First-principles data

* Mn8Ge2B3 [Pmmn]: r2SCAN n(Mn 3d) per atom summed over filled states 5.7, normalized first moment of the occupied Mn 3d projected density of states about EF -2.64 eV, n(Ge 4s) per atom summed over filled states 1.5, normalized first moment of the occupied Ge 4s projected density of states about EF -9.66 eV, n(Ge 4p) per atom summed over filled states 3.3, normalized first moment of the occupied Ge 4p projected density of states about EF -4.00 eV